Simulation summary

Crystal	Case	Functional	Remark	ΔE_seg(9→1), site Br lost to the gas phase as ½ Br2, negative = favourable [eV]
Br/Si(001)-(2×1)	neutral Te atom on Si's site, periodic surface cell, 2.36 nm²	r2SCAN+rVV10	this method missed its lab check	-0.41